DFT results

MoWPt4NiSi5 (Pm); AM05 (remark: doubtful: it includes the strain energy of another functional's geometry); energy of mixing from Mo2Pt4NiSi5 and W2Pt4NiSi5 in the Pm structure -4.442 meV/atom